Task: estimate the r²SCAN result for CuCmO2 in #166.
Answer: formation energy -2.35 eV/atom

Task: estimate the r²SCAN result for RhSr2TeO6 in #12.
Answer: formation energy -1.94 eV/atom

Task: estimate the r²SCAN result for BaAuGe in P-6m2.
Answer: formation energy -0.72 eV/atom

Q: What does r²SCAN give for AlZr4N2 in #63?
A: The formation energy is -1.29 eV/atom.

Q: What does r2SCAN+rVV10 give for C7H7NO4 in Pna21?
A: The formation energy is -0.24 eV/atom.

Task: estimate the r2SCAN+U+rVV10 result for GaTiSnCl6 in C2.
Answer: formation energy -1.34 eV/atom

Task: estimate the r2SCAN+U+rVV10 result for MnHg2Cl6 in #12.
Answer: formation energy -1.03 eV/atom

Q: What does r²SCAN give for Pd2LaSi in #63?
A: The formation energy is -0.95 eV/atom.

Task: estimate the r2SCAN+rVV10 result for Mn2NiSe5 in #63.
Answer: formation energy -0.53 eV/atom

Q: What does r2SCAN+rVV10 give for C7H5CuN4S in #14?
A: The formation energy is 0.11 eV/atom.

Task: estimate the r²SCAN result for AlZnCa in #12.
Answer: formation energy -0.34 eV/atom

Task: estimate the r2SCAN+rVV10 result for RbK5Br6 in C2/m.
Answer: formation energy -1.98 eV/atom

Task: estimate the r2SCAN+rVV10 result for CsAgBeCl4 in P21/m.
Answer: formation energy -1.65 eV/atom

Task: estimate the r²SCAN result for SnZn4Ca5 in #123.
Answer: formation energy -0.33 eV/atom

Q: What does r2SCAN+U give for MoBaO3 in #8?
A: The formation energy is -2.54 eV/atom.
In experiments on MoBaO3 (Pm-3m), the formation enthalpy is -1234 kJ/mol.

Q: What does r2SCAN+rVV10 give for Ba4SeCl6 in #44?
A: The formation energy is -2.86 eV/atom.

Task: estimate the r²SCAN result for Fe8VSc3 in #160.
Answer: formation energy -0.15 eV/atom

Q: What does r²SCAN give for MgZnGe in P4/nmm?
A: The formation energy is -0.12 eV/atom.

Task: estimate the r²SCAN result for ZnAg3 in #194.
Answer: formation energy -0.01 eV/atom

Q: What does r²SCAN give for SmYO4 in #8?
A: The formation energy is -3.19 eV/atom.

Task: estimate the r2SCAN+rVV10 result for TaAg2Br8 in #10.
Answer: formation energy -0.69 eV/atom

Task: estimate the r²SCAN result for Co5Ca2Si4 in #69.
Answer: formation energy -0.41 eV/atom

Task: estimate the r2SCAN+U result for VTiNaCl6 in #15.
Answer: formation energy -1.85 eV/atom

Task: estimate the r²SCAN result for beta-Gd2B4O9.
Answer: formation energy -3.07 eV/atom

Task: estimate the r2SCAN+rVV10 result for SOBr2 in Pca21.
Answer: formation energy -0.44 eV/atom

Q: What does r²SCAN give for La5YAg4 in P4/mmm?
A: The formation energy is -0.20 eV/atom.

Q: What does r²SCAN give for Sn6PbCe3 in #65?
A: The formation energy is -0.61 eV/atom.

Task: estimate the r²SCAN result for MgY3N in #47.
Answer: formation energy -0.76 eV/atom

Q: What does r²SCAN give for Fe2WV3 in #123?
A: The formation energy is -0.04 eV/atom.

Q: What does r²SCAN give for Sr2Pd3ZnAs4 in P-4m2?
A: The formation energy is -0.80 eV/atom.

Q: What does r2SCAN+rVV10 give for MnCe2Tl2Se6 in #12?
A: The formation energy is -1.26 eV/atom.

Task: estimate the r²SCAN result for Ga2Fe2Sc2C in #12.
Answer: formation energy -0.46 eV/atom